DFT results

At the PBEsol level, Ga$_4$B$_2$N$_4$AsP [Cm, No. 8] shows a volume of 12 Å³/atom.